DFT results

RbK2LaBr6 (R3), neutral La vacancy, 40-atom cell; BLYP; computed largest Eg near the Fermi energy 2.634 eV; computed electronic gap between occupied and empty levels 0.615 eV
ZrGeSSe3 (Cmc21); SG4 (remark: doubtful); mean electronic dielectric constant ε∞ 9.449; directionally averaged long-wavelength refractive index 3.074
CaGe2O5 (Pbam), Cd substituting for Ca, 1 in 4; PBEsol; computed largest Eg near the Fermi energy 2.705 eV; computed electronic gap between occupied and empty levels 2.705 eV
TiMo3Se3Te5 (P1), V_Te[0] (site 1 of 5), 24-atom cell, from the pure elements; r2SCAN (remark: doubtful: it includes the strain energy of another functional's geometry); energy of formation 2.8 eV
MgScAg10 intermetallic (Imm2); PBEsol; density of states N(E) averaged over approximately EF ± 0.4 eV 0.402 states/eV per atom; energy of mixing ΔE_mix (reference states: ScAg5 and MgAg5, both in space group P-62m) 8.550 meV/atom
YGeS (I4/mmm); rev-vdW-DF2 (remark: doubtful: it includes the strain energy of another functional's geometry); ΔEf -1.5 eV per atom
magnesium silicide Mg3Si2 (P4/mbm), As_Si, 1 in 16; WC (remark: doubtful: it includes the strain energy of another functional's geometry); substitutional energy -0.6 eV
Li3As (P63/mmc), neutral As vacancy, 24-atom cell; HSE06; computed largest Eg near the Fermi energy 0.765 eV; computed electronic gap between occupied and empty levels 0.000 eV